First-principles data

We ran rev-vdW-DF2 on monoclinic PtSe4Ta (P2/m, #10) and found that its volume is 22.6 A^3/atom.
We ran PBEsol on rhombohedral Mn2O6TiZn (R3, #146) ((0001) in-plane biaxial strain of -0.75%) and found that its volume is 9.8 A^3/atom.
We ran CHGNet 0.3.0 (machine-learned potential) on tetragonal Fe6GaTl (P4/mmm, #123) (remark: doubtful: it relaxed to a cell whose proportions differ from the given one's by over 8%) and found that its volume is 13.4 A^3/atom.
We ran r²SCAN on rhombohedral Ge5Sn2Te7 (R-3m, #166) and found that its volume is 28.2 A^3/atom.
When TiTa2Al2 (P4/mbm) is calculated with r2SCAN+SOC, the volume is 16.7 A^3/atom.
We ran rev-vdW-DF2 on SiTe (Cmc21) (-0.75% uniaxial strain along [001]) and found that its volume is 28.3 A^3/atom.
When tetragonal BiS3Sc4 (I4/mmm, #139) (+1% uniaxial deformation along [110]) is calculated with r²SCAN, the volume is 20.4 A^3/atom.
We ran SCAN+rVV10 on orthorhombic ClGaS (Amm2, #38) and found that its volume is 25.3 A^3/atom.